DFT results

trigonal Pr2O2Se (space group P-3m1) (300 K) was studied in r2SCAN, where its median phonon mean free path for heat conduction equals 48 nm, its median velocity of the phonons responsible for heat conduction equals 2.4 km/s and its τ_median of heat-conducting phonons equals 20 ps. defect chalcopyrite CoGa2S4 was studied in r2SCAN, where its pressure coefficient dω/dp of the highest optical phonon equals 8.2 cm-1/GPa, its Gruneisen parameter of the highest phonon mode equals 1.16, its minimum mode Grüneisen parameter for frequencies at or above 50 cm-1 equals -0.1 and its K equals 51 GPa.